DFT results

4H-SiC(000-1), with one H on each top C atom, after adsorbing 8.1 H per nm², 0.98 nm² cell by r2SCAN+rVV10 (remark: a rebuilt layer, which a real surface needn't reach; on the hexagonally stacked one of this polytype's two terraces) → number of broken back bonds in the cell 4
free-standing wurtzite (P6_3mc) AlN(10-10) slab with 6 cation layers, 3x2 cell, bare film, Y-doped at 1 Al sites, cell area 92 Å², dopants in the central layers by PBEsol on r2SCAN+rVV10 geometries (remark: not checked against measurements) → solution energy (taking up rock-salt YN and giving off wurtzite AlN) 1.982 eV per Y, magnitude of the change on doping in the vacuum-level step 0.07 eV